Computed values

According to r2SCAN, cubic calcium cobalt hydride (Ca<sub>2</sub>CoH<sub>6</sub>) [Fm-3m, no. 225] has an average volume per atom of 9 Å³ per atom.
At the PBEsol with the coupling to phonons level, tetragonal yttrium cobalt boride (YCo<sub>2</sub>B<sub>2</sub>) [I4/mmm, no. 139] shows a Sommerfeld coefficient of 4.33 mJ/(mol K²).
According to a learned potential, on a structure that the potential relaxed and DFT didn't, tetragonal intermetallic CaBe<sub>2</sub>Al<sub>2</sub> [I4/mmm, no. 139] has a MLIP-relaxed volume (no DFT relaxation) of 16.99 Å³ per atom, an E<sub>f</sub> (MLIP energy and geometry, not DFT-relaxed) of 0.035 eV atom⁻¹ and a MLP-predicted formation energy with respect to competing phases for a structure relaxed by the MLP only, without DFT of 234 meV atom⁻¹.
According to r2SCAN, hexagonal calcium rhodium nitride (Ca<sub>3</sub>RhN<sub>3</sub>) [P6<sub>3</sub>/m, no. 176] has an E<sub>form</sub> of -0.7 eV atom⁻¹.
At the r2SCAN level, cubic calcium gold nitride (CaAuN) [F-43m, no. 216] shows an average volume per atom of 17 Å³ per atom.
At the r2SCAN level, KC8 [P6/mmm] shows an average volume per atom of 13 Å³ per atom.
At the r2SCAN, for the best-conducting or the mean polarisation level, cubic intermetallic MgTiPd<sub>2</sub> [Fm-3m, no. 225] (remark: above a zero of ε1 at 2.06 eV that is too damped to count) shows a lowest plasmon energy for the electric field along the most conductive direction or averaged over directions of 9.99 eV.
At the PBE level, tetragonal magnesium germanium diarsenide [I-42d, no. 122] shows a density of 4.02 g/cm3, a signed distance to the hull of all other phases (positive above) of 20 meV atom⁻¹ and an atomization energy per atom of 3.06 eV atom⁻¹.